According to r²SCAN, GdMoN3 (space group C2/c) has a N_V (300 K) of 1.7e+19 per cm³, a spacing between the uppermost valence band and the next one of like spin of 0.09 eV and a magnitude of the VBM offset between spin channels of 0.11 eV.
According to r²SCAN, PdAu6 (space group R-3m) has a theoretical E_g of 0.00 eV.
At the r²SCAN level, HoNiSi2 (space group Cmcm) shows an absorption cross section per unit volume of a small sphere in water from 400 to 700 nm of 15 μm²/μm³ and an absorption cross section per unit volume of a small sphere in water from 700 to 1350 nm of 7.7 μm²/μm³.
According to r²SCAN+rVV10, C14H20CaO2 (space group Fdd2) has an average electron effective mass of 4.00 m_0.
At the r²SCAN level, HfNi2ZnSb2 (space group I-42d) shows a DOS at the Fermi level (SOC included) of 0.04 per eV per atom.
According to r²SCAN, W3FeB4 (space group Pmm2) has an elastic constant C44 of 205 GPa, an elastic constant C55 of 199 GPa and an elastic constant C66 of 252 GPa.
According to r²SCAN, Mn2NiGaC (space group P4/mmm) has a fractional change in magnetic moment per fractional change in volume of 1.53 and a bulk modulus (K) of 117 GPa.
At the r²SCAN level, ordered W0.5Mo0.5Ni7 (space group P4/mmm) shows a cell volume per atom of 11.0 Å3/atom.
At the r²SCAN level, Sc2FeCo2 (space group Immm) shows an elastic constant C11 of 163 GPa, an elastic constant C12 of 123 GPa, an elastic constant C13 of 68.7 GPa, an elastic constant C22 of 189 GPa, an elastic constant C23 of 63.1 GPa and an elastic constant C33 of 181 GPa.
According to r²SCAN, SrCaAg2Zn2 (space group P-3m1) has an absorption cross section per unit volume of a small sphere in water from 400 to 700 nm of 23 μm²/μm³ and an absorption cross section per unit volume of a small sphere in water from 700 to 1350 nm of 6.1 μm²/μm³.
According to r²SCAN+rVV10, C4H12F10N2Th2 (space group P21/c) has a formation enthalpy of -1.86 eV atom⁻¹.
According to r²SCAN, CaSc4Cu5 (space group P4/mmm) has a theoretical E_g of 0.00 eV.